{"compound": "ZrO2", "space_group": "Ccce", "system": "N substituting for O, under -3.6% of biaxial strain in the (110) plane, 12.5% N", "method": "RPBE", "total spin moment per cell [μB]": 1, "maximum local spin moment [μB]": 0.606}
{"compound": "NaLiNb2O6", "space_group": "R3", "system": "Mg substituting for Li, 1 in 4", "method": "GGA-PBEsol", "remark": "doubtful", "total spin moment per cell [μB]": 0.187, "maximum local spin moment [μB]": 0.039}
{"compound": "ZrHf3S3Se5", "space_group": "P3m1", "system": "Bi_Hf center (site 3 of 3), 1/9 substitution", "method": "PBE+D3(BJ)", "remark": "doubtful", "total spin moment per cell [μB]": 0.068, "maximum local spin moment [μB]": 0.008}
{"compound": "B3P2Sb", "space_group": "P3m1", "system": "V_P⁰ center (site 1 of 2), supercell of 24 atoms", "method": "DFT-LDA", "total spin moment per cell [μB]": 1, "maximum local spin moment [μB]": 0.124}
{"compound": "GdSb", "space_group": "Fm-3m", "system": "Pb substituting for Sb, 1 in 16", "method": "r²SCAN", "remark": "doubtful", "total spin moment per cell [μB]": 112.1}
{"compound": "AlN", "system": "neutral N vacancy in a sheet, 32-atom cell", "method": "r²SCAN", "total spin moment per cell [μB]": 1, "maximum local spin moment [μB]": 0.010}
{"compound": "ZnMgSi2O6", "space_group": "R3", "system": "Ga_Si center (site 2 of 2), 25% Ga-doped", "method": "GGA-PBE", "total spin moment per cell [μB]": 0.998, "maximum local spin moment [μB]": 0.125}
{"compound": "LiSnCl3", "space_group": "R3c", "system": "neutral Li interstitial, 30-atom cell", "method": "GGA-PBE", "remark": "doubtful", "total spin moment per cell [μB]": 0.997, "maximum local spin moment [μB]": 0.270}
{"compound": "AlGa4InN6", "space_group": "Cm", "system": "V_Ga⁰ center (site 4 of 4), supercell of 36 atoms", "method": "GGA-PBEsol", "remark": "doubtful: the moment doesn't fit the electron count, so bands are partly filled on this k-mesh", "total spin moment per cell [μB]": 2.677, "maximum local spin moment [μB]": 0.233}
{"compound": "ScLiS2", "space_group": "R-3m", "system": "P_S center, 1/26 substitution", "method": "B3LYP", "remark": "doubtful", "total spin moment per cell [μB]": 1, "maximum local spin moment [μB]": 0.222}
{"compound": "CdZnSnO4", "space_group": "Pmc21", "system": "N substituting for O (site 1 of 4), 12.5% N", "method": "GGA-PBE", "remark": "doubtful: the k-mesh, or the interpolation on it, may be too coarse", "total spin moment per cell [μB]": 1.029}
{"compound": "Zr3HfO8", "space_group": "P-4m2", "system": "V_Zr⁰ center (site 1 of 2), supercell of 48 atoms", "method": "GGA-PBE", "total spin moment per cell [μB]": 4, "maximum local spin moment [μB]": 0.740}
{"compound": "demicheleite-(Cl) (bismuth sulfide chloride)", "system": "P_S center, 1/8 substitution", "method": "PBE+D3(BJ)", "remark": "doubtful", "total spin moment per cell [μB]": 0.081, "maximum local spin moment [μB]": 0.018}
{"compound": "willemite-II Si3N4", "space_group": "I-43d", "system": "Al substituting for Si, 1 in 12", "method": "rSCAN", "total spin moment per cell [μB]": 1, "maximum local spin moment [μB]": 0.071}
{"compound": "In2Li2SeS3", "space_group": "C2", "system": "P_S center (site 2 of 2), 8.33% P-doped", "method": "GGA-PBEsol", "total spin moment per cell [μB]": 1, "maximum local spin moment [μB]": 0.395}
{"compound": "AlGaP2", "space_group": "Cm", "system": "V_Al⁰ center (site 3 of 3), supercell of 36 atoms", "method": "r²SCAN", "remark": "doubtful: the moment doesn't fit the electron count, so bands are partly filled on this k-mesh", "total spin moment per cell [μB]": 1.231, "maximum local spin moment [μB]": 0.310}
{"compound": "sodium nitrite (NaNO2)", "space_group": "Imm2", "system": "V_O⁰ center, supercell of 32 atoms", "method": "PBE+D3(BJ)", "total spin moment per cell [μB]": 2, "maximum local spin moment [μB]": 0.854}
{"compound": "AlGaMg3O6", "space_group": "R3m", "system": "Cl_O center (site 4 of 6), 1/24 substitution", "method": "r²SCAN", "remark": "doubtful", "total spin moment per cell [μB]": 0.125, "maximum local spin moment [μB]": 0.011}
{"compound": "AlGaInAs3", "space_group": "P3m1", "system": "Si_Ga center, 1/4 substitution", "method": "PBE0", "remark": "doubtful: a missing or small moment may come from starting with too little spin, or none", "total spin moment per cell [μB]": 0.000, "maximum local spin moment [μB]": 0.000}
{"compound": "zircon-type calcium chromate", "system": "V_Ca⁰ center, supercell of 36 atoms", "method": "r²SCAN+rVV10", "remark": "doubtful: the moment doesn't fit the electron count, so bands are partly filled on this k-mesh", "total spin moment per cell [μB]": 1.238, "maximum local spin moment [μB]": 0.121}
{"compound": "SiCO4", "space_group": "C2221", "system": "Al_Si center, 1/4 substitution", "method": "GGA-PBEsol", "total spin moment per cell [μB]": 0.967, "maximum local spin moment [μB]": 0.124}
{"compound": "InAl3P2As2", "space_group": "Pm", "system": "Sn substituting for P (next to 3 Al and 1 In), under +2.4% of biaxial strain in the (001) plane ({0001} on the underlying hexagonal axes), 1 in 8", "method": "r²SCAN", "remark": "doubtful", "total spin moment per cell [μB]": 1}
{"compound": "RbSO2F", "space_group": "P21/m", "system": "H substituting for O, 12.5% H", "method": "GGA-PBEsol", "total spin moment per cell [μB]": 1, "maximum local spin moment [μB]": 0.189}
{"compound": "FeNiSb", "space_group": "R3m", "system": "V_Fe⁰ center, supercell of 24 atoms", "method": "BLYP", "remark": "doubtful: the moment doesn't fit the electron count, so bands are partly filled on this k-mesh", "total spin moment per cell [μB]": 3.75, "maximum local spin moment [μB]": 3.020}